Computed values

formula, symmetry, case, theory, remark, result
CuBe2CoO4, P-3m1, "temperature: 300, mass of: Co, mass: 27.0", "Boltzmann equation in r²SCAN+U, with Co's mass set to 27", -, "orientation-averaged phonon thermal conductivity at 300 K from the Boltzmann transport equation using r²SCAN+U and a modified mass for one element 128.16 W m⁻¹ K⁻¹; maximum directional κ_lat at T = 300 K from the phonon BTE with r²SCAN+U force constants and an artificial mass for one element 161.09 W m⁻¹ K⁻¹; minimum over directions of the lattice thermal conductivity κl at 300 K from r2SCAN+U Boltzmann transport with mass substitution on one element 62.30 W m⁻¹ K⁻¹; κL,max/κL,min at 300 K with the mass of one element modified (r²SCAN+U, BTE) 2.59; mean lattice thermal conductivity κl at 300 K with all elements monoisotopic and one assigned a different mass (Boltzmann transport, r2SCAN with a Hubbard U) 131.36 W m⁻¹ K⁻¹; mean fractional linewidth ⟨Γ/ω⟩ at T = 300 K from the phonon BTE (r2SCAN+U, one element assigned a different mass) 0.62 %"
Cu₂BaO₄, "Fmmm, #69", "temperature: 300, mass of: Ba, mass: 40.0", "Boltzmann equation in r²SCAN+U, with Ba's mass set to 40", -, "orientation-averaged phonon thermal conductivity at 300 K from the Boltzmann transport equation using r²SCAN+U and a modified mass for one element 13.72 W m⁻¹ K⁻¹; maximum directional κ_lat at T = 300 K from the phonon BTE with r²SCAN+U force constants and an artificial mass for one element 30.76 W m⁻¹ K⁻¹; minimum over directions of the lattice thermal conductivity κl at 300 K from r2SCAN+U Boltzmann transport with mass substitution on one element 4.15 W m⁻¹ K⁻¹; κL,max/κL,min at 300 K with the mass of one element modified (r²SCAN+U, BTE) 7.41; mean lattice thermal conductivity κl at 300 K with all elements monoisotopic and one assigned a different mass (Boltzmann transport, r2SCAN with a Hubbard U) 13.88 W m⁻¹ K⁻¹; mean fractional linewidth ⟨Γ/ω⟩ at T = 300 K from the phonon BTE (r2SCAN+U, one element assigned a different mass) 1.41 %"
CuLuO₂, "P6₃/mmc, #194", "temperature: 300, mass of: Lu, mass: 45.0", "Boltzmann equation in r²SCAN+U, with Lu's mass set to 45", -, "orientation-averaged phonon thermal conductivity at 300 K from the Boltzmann transport equation using r²SCAN+U and a modified mass for one element 25.91 W m⁻¹ K⁻¹; maximum directional κ_lat at T = 300 K from the phonon BTE with r²SCAN+U force constants and an artificial mass for one element 33.58 W m⁻¹ K⁻¹; minimum over directions of the lattice thermal conductivity κl at 300 K from r2SCAN+U Boltzmann transport with mass substitution on one element 22.07 W m⁻¹ K⁻¹; κL,max/κL,min at 300 K with the mass of one element modified (r²SCAN+U, BTE) 1.52; mean lattice thermal conductivity κl at 300 K with all elements monoisotopic and one assigned a different mass (Boltzmann transport, r2SCAN with a Hubbard U) 26.81 W m⁻¹ K⁻¹; mean fractional linewidth ⟨Γ/ω⟩ at T = 300 K from the phonon BTE (r2SCAN+U, one element assigned a different mass) 1.09 %"
delafossite copper scandium oxide, "R3̄m, #166", "temperature: 300, grain: 20, mass of: Sc, mass: 27.0", "Boltzmann equation in r²SCAN+U, with Sc's mass set to 27", -, "orientation-averaged phonon thermal conductivity at 300 K from the Boltzmann transport equation using r²SCAN+U and a modified mass for one element 29.72 W m⁻¹ K⁻¹; maximum directional κ_lat at T = 300 K from the phonon BTE with r²SCAN+U force constants and an artificial mass for one element 36.53 W m⁻¹ K⁻¹; minimum over directions of the lattice thermal conductivity κl at 300 K from r2SCAN+U Boltzmann transport with mass substitution on one element 26.31 W m⁻¹ K⁻¹; κL,max/κL,min at 300 K with the mass of one element modified (r²SCAN+U, BTE) 1.39; mean lattice thermal conductivity κl at 300 K with all elements monoisotopic and one assigned a different mass (Boltzmann transport, r2SCAN with a Hubbard U) 30.43 W m⁻¹ K⁻¹; mean fractional linewidth ⟨Γ/ω⟩ at T = 300 K from the phonon BTE (r2SCAN+U, one element assigned a different mass) 1.52 %"
nickel dioxide, "Fd3̄m, #227", "temperature: 300, mass of: O, mass: 32.0", "Boltzmann equation in r²SCAN+U, with O's mass set to 32", -, "orientation-averaged phonon thermal conductivity at 300 K from the Boltzmann transport equation using r²SCAN+U and a modified mass for one element 62.78 W m⁻¹ K⁻¹; maximum directional κ_lat at T = 300 K from the phonon BTE with r²SCAN+U force constants and an artificial mass for one element 62.78 W m⁻¹ K⁻¹; minimum over directions of the lattice thermal conductivity κl at 300 K from r2SCAN+U Boltzmann transport with mass substitution on one element 62.78 W m⁻¹ K⁻¹; κL,max/κL,min at 300 K with the mass of one element modified (r²SCAN+U, BTE) 1.00; mean lattice thermal conductivity κl at 300 K with all elements monoisotopic and one assigned a different mass (Boltzmann transport, r2SCAN with a Hubbard U) 65.26 W m⁻¹ K⁻¹; mean fractional linewidth ⟨Γ/ω⟩ at T = 300 K from the phonon BTE (r2SCAN+U, one element assigned a different mass) 0.20 %"
Ni3B7O13I, R3c, "temperature: 300, mass of: I, mass: 300.0", "Boltzmann equation in r²SCAN+U, with I's mass set to 300", without scattering by spins, "orientation-averaged phonon thermal conductivity at 300 K from the Boltzmann transport equation using r²SCAN+U and a modified mass for one element 4.76 W m⁻¹ K⁻¹; maximum directional κ_lat at T = 300 K from the phonon BTE with r²SCAN+U force constants and an artificial mass for one element 5.80 W m⁻¹ K⁻¹; minimum over directions of the lattice thermal conductivity κl at 300 K from r2SCAN+U Boltzmann transport with mass substitution on one element 4.24 W m⁻¹ K⁻¹; κL,max/κL,min at 300 K with the mass of one element modified (r²SCAN+U, BTE) 1.37; mean lattice thermal conductivity κl at 300 K with all elements monoisotopic and one assigned a different mass (Boltzmann transport, r2SCAN with a Hubbard U) 4.92 W m⁻¹ K⁻¹; a-axis lattice thermal conductivity at 300 K (BTE, r2SCAN+U, atomic mass of one element modified) 4.24 W m⁻¹ K⁻¹"
WFeBa₂O₆, "I4/mmm, #139", "temperature: 300, mass of: Ba, mass: 226.0", "Boltzmann equation in r²SCAN+U, with Ba's mass set to 226", without scattering by spins, "orientation-averaged phonon thermal conductivity at 300 K from the Boltzmann transport equation using r²SCAN+U and a modified mass for one element 4.21 W m⁻¹ K⁻¹; maximum directional κ_lat at T = 300 K from the phonon BTE with r²SCAN+U force constants and an artificial mass for one element 4.63 W m⁻¹ K⁻¹; minimum over directions of the lattice thermal conductivity κl at 300 K from r2SCAN+U Boltzmann transport with mass substitution on one element 3.99 W m⁻¹ K⁻¹; κL,max/κL,min at 300 K with the mass of one element modified (r²SCAN+U, BTE) 1.16; mean lattice thermal conductivity κl at 300 K with all elements monoisotopic and one assigned a different mass (Boltzmann transport, r2SCAN with a Hubbard U) 4.22 W m⁻¹ K⁻¹; a-axis lattice thermal conductivity at 300 K (BTE, r2SCAN+U, atomic mass of one element modified) 3.99 W m⁻¹ K⁻¹"
V₂ThCaO₈, "I4̄, #82", "temperature: 300, mass of: Ca, mass: 232.0", "Boltzmann equation in r²SCAN+U, with Ca's mass set to 232", -, "orientation-averaged phonon thermal conductivity at 300 K from the Boltzmann transport equation using r²SCAN+U and a modified mass for one element 2.44 W m⁻¹ K⁻¹; maximum directional κ_lat at T = 300 K from the phonon BTE with r²SCAN+U force constants and an artificial mass for one element 2.61 W m⁻¹ K⁻¹; minimum over directions of the lattice thermal conductivity κl at 300 K from r2SCAN+U Boltzmann transport with mass substitution on one element 2.11 W m⁻¹ K⁻¹; κL,max/κL,min at 300 K with the mass of one element modified (r²SCAN+U, BTE) 1.23; mean lattice thermal conductivity κl at 300 K with all elements monoisotopic and one assigned a different mass (Boltzmann transport, r2SCAN with a Hubbard U) 2.45 W m⁻¹ K⁻¹; mean fractional linewidth ⟨Γ/ω⟩ at T = 300 K from the phonon BTE (r2SCAN+U, one element assigned a different mass) 2.26 %"
MgCu₂O₄, "P2/m, #10", "temperature: 300, mass of: Mg, mass: 68.0", "Boltzmann equation in r²SCAN+U, with Mg's mass set to 68", -, "orientation-averaged phonon thermal conductivity at 300 K from the Boltzmann transport equation using r²SCAN+U and a modified mass for one element 18.64 W m⁻¹ K⁻¹; maximum directional κ_lat at T = 300 K from the phonon BTE with r²SCAN+U force constants and an artificial mass for one element 41.12 W m⁻¹ K⁻¹; minimum over directions of the lattice thermal conductivity κl at 300 K from r2SCAN+U Boltzmann transport with mass substitution on one element 7.24 W m⁻¹ K⁻¹; κL,max/κL,min at 300 K with the mass of one element modified (r²SCAN+U, BTE) 5.68; mean lattice thermal conductivity κl at 300 K with all elements monoisotopic and one assigned a different mass (Boltzmann transport, r2SCAN with a Hubbard U) 19.16 W m⁻¹ K⁻¹; mean fractional linewidth ⟨Γ/ω⟩ at T = 300 K from the phonon BTE (r2SCAN+U, one element assigned a different mass) 1.57 %"